Calculated properties

Crystal  Symmetry  Case  Theory  Remark  Result  measured
Fe2C  Pnnm  (001) surface, 5.6 Å film  DFT (PBEsol)  -  net spin moment 1.21 μ_B/atom  -
ScAg2Al  Fm-3m  -  DFT (PBEsol)  -  N(E) within ~0.4 eV of E_F 0.377 states/eV per atom  -
MgCuO3  R-3, #148  (0001) face, d_slab = 9.1 Å  DFT (r2SCAN)  -  ionization energy 7.96 eV  -
Sc2Y3AlN6  P2/m, #10  neutral v_N center (next to 4 Sc and 2 Y), 24-site supercell, all Δμ = 0 relative to the elemental phases  DFT (PBEsol)  doubtful: it includes the strain energy of another functional's geometry  defect formation energy 3.55 eV  -
Mn3Pt  P63/mmc  (10-10) surface, 8.9 Å film  DFT-LDA  doubtful  E_vac − E_F 5.25 eV  -
SnMgO2  Aem2, #39  isolated sheet, 3L  HSE06@PBE  -  ionization energy 5.44 eV  -
Ba3SSe2  P-6m2, #187  neutral Se_i center, 36-site supercell  DFT (PBE)  -  maximum change in position of a host atom 1.317 Å  -
Sc2MnSe4  I41/amd, #141  Cr_Mn center, on 1 of 4 sublattice sites  DFT (PBE)  -  a-axis length 7.878 Å; length of lattice vector c 11.13 Å; mean dopant–neighbour distance over the 4 closest atoms 2.520 Å; relative change in volume per atom -0.266 %  -
ordered W0.5Mo0.5Te2  P-6m2, #187  Sb_W center, on 1 of 4 sublattice sites  PET-OMat-S (machine-learned potential)  doubtful: it includes the strain energy of another functional's geometry  substitution energy E_sub 2.29 eV  -
Cd2Zn2Se3Te  Cm  (010) surface, 6.3 Å film  DFT (PBEsol)  -  nearest-neighbor distance averaged over all atoms 2.485 Å; distance between the top and bottom atomic planes of the slab 5.003 Å; minimum interatomic distance 2.379 Å  -
MnBi2Te4  R-3m  sheet, 1 layer  PET-OMat-S+D3(BJ) (machine-learned potential)  -  cleavage energy E_cl 0.41 J/m^2  -
HfZrTiN3  P3m1, #156  neutral v_Ti center, 24-site supercell, all Δμ = 0 relative to the elemental phases  PET-OMat-S (machine-learned potential)  -  defect formation energy 2.88 eV  -
ZrMoS4  P-6m2, #187  neutral Mo_Zr center, 24-site supercell, all Δμ = 0 relative to the elemental phases  LAK  doubtful: it includes the strain energy of another functional's geometry  defect formation energy 1.84 eV  -
ordered TiGe0.5Si1.5  P2/c, #13  -  RPBE  -  N(E) within ~0.4 eV of E_F 0.361 states/eV per atom  -
B1 PbSe  -  -  DFT (PBEsol)  -  longitudinal wave velocity of the polycrystalline aggregate 3.346 km/s; S-wave velocity of the polycrystalline material 1.881 km/s; θ_D^el 204.3 K  longitudinal speed of sound = 3200 m/s (300 K, ultrasonic pulse-echo), transverse speed of sound = 1750 m/s (300 K, ultrasonic pulse-echo), Debye temperature = 138 K (cubic, single crystal)
BiSbSe2Te  R-3m, #166  isolated sheet, 3L  HSE06@PBE  -  electron affinity 4.56 eV  -